Calculated properties

formula & system & method & remark & result \\
\hline
wurtzite-type ZnO with calcium substituted on 25% of the cation sites & (0001) film, equibiaxial strain -2%, one SQS realization (Zn$_{36}$Ca$_{12}$O$_{48}$), lowest unconstrained path found for polarization switching in 48 f.u. & r2SCAN+rVV10 & - & V$_{TS}$ per cation 25.80 Å³; c/a ratio at the transition state 1.654; calculated E$_{gap}$ (at the transition state) 1.82 eV \\
layered hexagonal phase of GaN containing beryllium at 25% and germanium at 25% of the cation sites, constrained to stay flat & relaxed lattice parameters and positions (zero stress), one Ga$_{24}$Be$_{12}$Ge$_{12}$N$_{48}$ SQS, no configurational averaging & r2SCAN+rVV10 & - & average volume per cation 20.78 Å³; ratio of lattice constants c/a 1.525 \\
Si/C co-doped Al$_{0.67}$Sc$_{0.33}$N (2.08% Si on metal sites, 2.08% C on anion sites) constrained to the flat-layered hexagonal geometry & relaxed lattice parameters and positions (zero stress), one Al$_{31}$Sc$_{16}$SiCN$_{47}$ SQS, no configurational averaging & r2SCAN+rVV10 & - & average volume per cation 21.81 Å³; ratio of lattice constants c/a 1.257 \\
Ba/Ta co-doped orthorhombic Pbcn ZrO$_2$ with 6.25% Ba and 12.5% Ta on the cation sites & relaxed lattice parameters and positions (zero stress), one Zr$_{26}$Ta$_4$Ba$_2$O$_{64}$ SQS, no configurational averaging & r2SCAN+rVV10 & - & average volume per cation 36.85 Å³ \\
wurtzite-type BeO with zinc substituted on 4.17% of the cation sites & σ = 0, Be$_{46}$Zn$_2$O$_{48}$ SQS (one configuration), lowest path found for P reversal of 48 f.u., no constraint on the path & r2SCAN+rVV10 & - & V$_{TS}$ per cation 14.27 Å³; c/a ratio at the transition state 1.645; calculated E$_{gap}$ (at the transition state) 7.09 eV \\
zinc and tin co-doped zinc blende GaN, 25 at.% Zn and 25 at.% Sn on the cation sublattice & relaxed lattice parameters and positions (zero stress), one Ga$_{24}$Zn$_{12}$Sn$_{12}$N$_{48}$ SQS, no configurational averaging & r2SCAN+rVV10 & - & average volume per cation 24.69 Å³ \\
polar orthorhombic (Pca21) HfO$_2$ with Y on 6.25% of the cation sites and compensating vacancies on 1.56% of the O sites & (111) film, -3% biaxial strain, Hf$_{30}$Y$_2$O$_{63}$ SQS cell, homogeneous polarization switching via Pbcm with O crossing the cation planes & r2SCAN+rVV10 & - & V$_{TS}$ per cation 31.82 Å³; calculated E$_{gap}$ (at the transition state) 3.63 eV \\
Mg-Zr co-doped wurtzite AlN with 16.7% Mg and 16.7% Zr on the cation sites & (0001) film with ε$_{xx}$ = ε$_{yy}$ = +1% in the film plane, one Al$_{32}$Mg$_8$Zr$_8$N$_{48}$ SQS supercell, all dipoles reversed together via the layered hexagonal structure & r2SCAN+rVV10 & - & V$_{TS}$ per cation 20.86 Å³; c/a ratio at the transition state 1.371; calculated E$_{gap}$ (at the transition state) 0.97 eV \\
polar orthorhombic (Pca21) HfO$_2$ with La on 6.25% of the cation sites and compensating vacancies on 1.56% of the O sites & biaxially strained (+2%) (111) film, single Hf$_{30}$La$_2$O$_{63}$ SQS, coherent polarization reversal by exchange of the polar and nonpolar spacer layers & r2SCAN+rVV10 & another path to the same state is lower & V$_{TS}$ per cation 35.68 Å³; calculated E$_{gap}$ (at the transition state) 4.14 eV \\
layered hexagonal phase of AlN containing zinc at 25% and germanium at 25% of the cation sites, constrained to stay flat & relaxed lattice parameters and positions (zero stress), one Al$_{24}$Zn$_{12}$Ge$_{12}$N$_{48}$ SQS, no configurational averaging & r2SCAN+rVV10 & - & average volume per cation 20.84 Å³; ratio of lattice constants c/a 1.331 \\
layered hexagonal phase of AlN containing strontium at 8.33% and titanium at 8.33% of the cation sites, constrained to stay flat & relaxed lattice parameters and positions (zero stress), one Al$_{40}$Sr$_4$Ti$_4$N$_{48}$ SQS, no configurational averaging & r2SCAN+rVV10 & - & average volume per cation 21.28 Å³; ratio of lattice constants c/a 1.273 \\
layered hexagonal phase of AlN containing lithium at 8.33% and silicon at 16.7% of the cation sites, constrained to stay flat & relaxed lattice parameters and positions (zero stress), one Al$_{36}$Si$_8$Li$_4$N$_{48}$ SQS, no configurational averaging & r2SCAN+rVV10 & - & average volume per cation 18.99 Å³; ratio of lattice constants c/a 1.248 \\
Ca-Si co-doped wurtzite Al$_{0.67}$Sc$_{0.33}$N with 2.08% Ca and 2.08% Si on the cation sites & σ = 0, Al$_{30}$Sc$_{16}$SiCaN$_{48}$ SQS (one configuration), lowest path found for P reversal of 48 f.u., no constraint on the path & r2SCAN+rVV10 & - & V$_{TS}$ per cation 23.45 Å³; c/a ratio at the transition state 1.518; calculated E$_{gap}$ (at the transition state) 3.25 eV \\
Si-doped wurtzite ZnO with Si on 2.08% of cation sites and charge-compensating vacancies on 2.08% of cation sites & fully relaxed, one Zn$_{46}$SiO$_{48}$ SQS, uniform switching through the layered hexagonal (P6_3/mmc) structure & r2SCAN+rVV10 & - & V$_{TS}$ per cation 22.29 Å³; c/a ratio at the transition state 1.299; calculated E$_{gap}$ (at the transition state) 1.18 eV \\
Zn-Ti co-doped wurtzite AlN with 8.33% Zn and 8.33% Ti on the cation sites & (0001) film, equibiaxial strain 0%, one SQS realization (Al$_{40}$Zn$_4$Ti$_4$N$_{48}$), lowest unconstrained path found for polarization switching in 48 f.u. & r2SCAN+rVV10 & - & V$_{TS}$ per cation 21.56 Å³; c/a ratio at the transition state 1.612; calculated E$_{gap}$ (at the transition state) 1.99 eV \\
Hf$_{0.5}$Zr$_{0.5}$O$_2$:Sn (Pca2₁, Sn on 6.25% of cation sites) & (111) film, equibiaxial strain -2%, one SQS realization (Hf$_{15}$Zr$_{15}$Sn$_2$O$_{64}$), lowest unconstrained path found for polarization switching in 32 f.u. & r2SCAN+rVV10 & - & V$_{TS}$ per cation 32.95 Å³; calculated E$_{gap}$ (at the transition state) 4.44 eV \\
Ca-Ti co-doped wurtzite AlN with 16.7% Ca and 16.7% Ti on the cation sites & (0001) film, equibiaxial strain -1%, one SQS realization (Al$_{32}$Ca$_8$Ti$_8$N$_{48}$), lowest unconstrained path found for polarization switching in 48 f.u. & r2SCAN+rVV10 & - & V$_{TS}$ per cation 23.39 Å³; c/a ratio at the transition state 1.622; calculated E$_{gap}$ (at the transition state) 1.76 eV \\
rock salt GaN with Mg on 12.5% of the cation sites and Mo on 4.17% of the cation sites & stress-free, one quasi-random Ga40Mg6Mo2N48 cell & r2SCAN+rVV10 & - & average volume per cation 19.05 Å³ \\
wurtzite Al$_{0.67}$Sc$_{0.33}$N in which Ti replaces 8.33% of the cations and C replaces 8.33% of the anions & σ = 0, Al$_{28}$Sc$_{16}$Ti$_4$C$_4$N$_{44}$ SQS (one configuration), lowest path found for P reversal of 48 f.u., no constraint on the path & r2SCAN+rVV10 & - & V$_{TS}$ per cation 22.35 Å³; c/a ratio at the transition state 1.266; calculated E$_{gap}$ (at the transition state) 1.10 eV \\
polar orthorhombic (Pca21) Hf$_{0.5}$Zr$_{0.5}$O$_2$ with Ba on 3.12% of the cation sites and W on 3.12% of the cation sites & unstressed, one Hf$_{15}$Zr$_{15}$BaWO$_{64}$ SQS, uniform polarization inversion, SA-type oxygen displacement across the cation planes, Pbcm structure on the path & r2SCAN+rVV10 & - & V$_{TS}$ per cation 33.27 Å³; calculated E$_{gap}$ (at the transition state) 2.60 eV \\
layered hexagonal (held flat) Al0.67Sc0.33N with P on 2.08% of the anion sites & stress-free, one quasi-random Al32Sc16PN47 cell & r2SCAN+rVV10 & - & average volume per cation 22.18 Å³; ratio of lattice constants c/a 1.262 \\
gadolinium-doped HfO$_2$, antipolar orthorhombic phase (Pbca), 6.25% of cation sites doped, 1.56% of oxygen sites vacant as compensation & on a (111) polar-phase template at 0% epitaxial strain, in its own energetically favored orientation, one Hf$_{30}$Gd$_2$O$_{63}$ quasirandom configuration & r2SCAN+rVV10 & - & average volume per cation 33.47 Å³; average biaxial film stress σ$_f$ (compressive negative) 0.5 GPa \\
Hf$_{0.5}$Zr$_{0.5}$O$_2$ with the monoclinic P21/c structure, Zn acceptors on 3.12% of the cation sublattice, O-site vacancies (1.56%) providing charge compensation & on a (111) polar-phase template at +2% epitaxial strain, in its own energetically favored orientation, one Zr$_{16}$Hf$_{15}$ZnO$_{63}$ quasirandom configuration & r2SCAN+rVV10 & - & average volume per cation 33.58 Å³; average biaxial film stress σ$_f$ (compressive negative) -1.7 GPa \\
yttrium-doped ZrO$_2$, antipolar orthorhombic phase (Pbca), 12.5% of cation sites doped, 3.12% of oxygen sites vacant as compensation & on a (001) polar-phase template at +2% epitaxial strain, in its own energetically favored orientation, one Zr$_{28}$Y$_4$O$_{62}$ quasirandom configuration & r2SCAN+rVV10 & - & average volume per cation 35.12 Å³; average biaxial film stress σ$_f$ (compressive negative) 6.0 GPa \\